[transition-state theory on optB88-vdW//r2SCAN+rVV10] amorphous HfO2 with 6.7 OH/nm², reaction HfCl4 → HfCl3* + Cl* at a full inhibitor layer of butyltrihydroxysilane (bound by Si(nBu)(OH)3 + OH* → SiC4H11O3* + H2O; 4.2 per nm²), 1.19 nm² cell, gas at 10 Pa (remark: not checked against measurements; a lower path may exist; from a constrained structure, not a true saddle; one patch of a glass that a learned potential made; the product can fall back, so it assumes a further step that takes 1 s; the reference layer relaxed to a lower form; the top is only an upper limit; the top may be a constrained point on the way into the layer; with estimated vibrations): log₁₀ of the net reaction rate per surface site (s⁻¹) at 150 °C, side reactions ignored = -15.2, log₁₀ of the net reaction rate per surface site (s⁻¹) at 250 °C, side reactions ignored = -14.9, log₁₀ of the net reaction rate per surface site (s⁻¹) at 350 °C, side reactions ignored = -14.7